Calculated properties

KLiO [Cmce], (010) surface, 9.5 Å film; HISS; conduction band minimum below the vacuum level 1.60 eV
BaPt2As2 [I4/mmm, tetragonal], (100)-oriented surface, slab thickness = 6.7 Å; vdW-DF3-opt2; calculated band gap 0.00 eV